1. CdZnSb2Te4Cl2 (C2/m, No. 12): DFT (r2SCAN) (remark: doubtful: the cell and its end members may not have kept one structure) excess enthalpy over a mechanical mixture of C2/m CdSbTe2Cl and C2/m ZnSbTe2Cl 16.60 meV/atom